DFT-PBEsol run on InBP2 (P3m1) finished: E_f = 0.15 eV atom⁻¹
DFT-r2SCAN run on ScAlAs2 (P-4m2) finished: E_f = -0.81 eV atom⁻¹
DFT (LDA) run on In2PAs (R-3m) (remark: doubtful: it includes the strain energy of another functional's geometry) finished: E_f = -0.06 eV atom⁻¹
DFT (LDA) run on defect chalcopyrite ZnGa2Se4 (remark: doubtful: it includes the strain energy of another functional's geometry) finished: E_f = -0.60 eV atom⁻¹
DFT-PBE run on Na2PbO2 (I4/mmm) (remark: doubtful: it includes the strain energy of another functional's geometry) finished: E_f = -0.97 eV atom⁻¹
DFT (LDA) run on TaPt2Al (P4/mmm) finished: E_f = -0.85 eV atom⁻¹
DFT (LDA) run on MgCd2Te3 (P3m1) finished: E_f = -0.52 eV atom⁻¹
DFT-PBEsol run on NbZr3N4 (P-6m2) finished: E_f = -1.72 eV atom⁻¹